crystal, symmetry, system, functional, result
PoAlGaS4, I-4, -, DFT (r2SCAN), lattice constant a 7.546 Å; unit-cell edge length c 6.104 Å; ρ 4.146 g/cc; nearest-neighbor distance averaged over all atoms 2.349 Å
tetragonal RbScF2Cl2, P4/mmm, -, DFT (r2SCAN), lattice constant a 4.046 Å; unit-cell edge length c 8.514 Å; ρ 2.851 g/cc; nearest-neighbor distance averaged over all atoms 2.403 Å; mean nearest-neighbour (NN) separation for chlorine 2.495 Å
HfPtHg, P21/m, -, DFT (r2SCAN), lattice constant a 4.756 Å; unit cell dimension b 5.748 Å; unit-cell edge length c 4.754 Å; ρ 16.95 g/cc; nearest-neighbor distance averaged over all atoms 2.787 Å; Hg–neighbour distance averaged over the 12 closest atoms 3.060 Å
tetragonal CdSc4Zr, P4/mmm, -, DFT (r2SCAN), lattice constant a 3.238 Å; unit-cell edge length c 13.49 Å; ρ 4.503 g/cc; nearest-neighbor distance averaged over all atoms 3.146 Å; Cd–neighbour distance averaged over the 12 closest atoms 3.138 Å
rhombohedral HgBe3S3Se, R3m, -1% uniaxial deformation along [11-20], DFT (r2SCAN), lattice constant a 3.642 Å; unit-cell edge length c 36.85 Å; ρ 4.772 g/cc; nearest-neighbor distance averaged over all atoms 2.145 Å; shortest bond length from S to its first coordination sphere 2.059 Å; distance from sulfur to the furthest atom in its first coordination sphere 2.215 Å
In4GaP5, I-4, -, DFT (r2SCAN), lattice constant a 9.187 Å; unit-cell edge length c 5.817 Å; ρ 4.626 g/cc; nearest-neighbor distance averaged over all atoms 2.462 Å
monoclinic Ti2Mg, C2/m, -, DFT (PBEsol), lattice constant a 3.979 Å; unit cell dimension b 3.989 Å; unit-cell edge length c 7.211 Å; ρ 3.623 g/cc; nearest-neighbor distance averaged over all atoms 2.786 Å; Mg–neighbour distance averaged over the 4 closest atoms 2.817 Å
In2Ga2AsP2Sb, P2, -1% biaxial strain in the (100) plane, DFT (r2SCAN), lattice constant a 5.934 Å; unit cell dimension b 5.872 Å; unit-cell edge length c 5.831 Å; ρ 5.130 g/cc; nearest-neighbor distance averaged over all atoms 2.484 Å; shortest bond length from In to its first coordination sphere 2.564 Å
monoclinic CaAs2, P21/m, -, DFT (r2SCAN), lattice constant a 4.421 Å; unit cell dimension b 3.780 Å; unit-cell edge length c 8.414 Å; ρ 4.539 g/cc; nearest-neighbor distance averaged over all atoms 2.692 Å; angle β between the conventional lattice vectors a and c 98.80 deg
InGa3NP2As, Pmm2, -1.5% biaxial strain in the (001) plane, DFT (r2SCAN), lattice constant a 3.772 Å; unit cell dimension b 7.478 Å; unit-cell edge length c 5.441 Å; ρ 5.138 g/cc; nearest-neighbor distance averaged over all atoms 2.182 Å; shortest bond length from Ga to its first coordination sphere 1.969 Å
ScTiZr6Cu4, I4mm, -2.4% biaxial strain in the (001) plane, DFT (r2SCAN), lattice constant a 4.375 Å; unit-cell edge length c 23.00 Å; ρ 6.745 g/cc; nearest-neighbor distance averaged over all atoms 2.801 Å; shortest bond length from Sc to its first coordination sphere 2.689 Å; distance from scandium to the furthest atom in its first coordination sphere 2.689 Å
Ti4ZnCoN2, Amm2, -, DFT (PBEsol), lattice constant a 4.143 Å; unit cell dimension b 2.923 Å; unit-cell edge length c 15.50 Å; ρ 6.085 g/cc; nearest-neighbor distance averaged over all atoms 2.148 Å; shortest bond length from Ti to its first coordination sphere 2.017 Å